Computed values

Nb4CoSi (space group P4/mcc, #124)
functional: DFT (r2SCAN)
width of the hyperbolic range of photon energy: 0.00 eV
chroma C*: 3
lightness L*: 81.3
redness a*: -1
yellowness b*: 3
least plasma energy over polarisations: 2.53 eV

Pd3Sn2Sb (space group Cmcm)
functional: r²SCAN+rVV10
width of the hyperbolic range of photon energy: 0.00 eV
chroma C*: 7
lightness L*: 84.5
redness a*: -3
yellowness b*: 7
least plasma energy over polarisations: 5.55 eV